DFT results

formula, case, functional, remark, quadrupole coupling C_Q of ¹¹⁵In [MHz], field-gradient asymmetry η
low-density amorphous InGaZnO₄ (4.75 g/cm³), "In atom (with a share of the trapped electrons; neighbours O at 2.02, 2.20 and 2.24 Å; nearest metal In at 2.77 Å; 2.14 Å from the defect) at an O vacancy holding one H (charge -1; as H on metal; the missing O was bonded to 2 In and 1 Zn; nearest metals In at 2.1 Å, In at 2.1 Å, Zn at 2.2 Å, Zn at 2.7 Å and Zn at 3.6 Å)", HSE06 on r²SCAN geometries, "such values missed their lab check, which had only other elements; a learned potential made the glass; metals trap two of the electrons, and in HSE06 such forms are almost never as stable as charge +1", -444, 0.67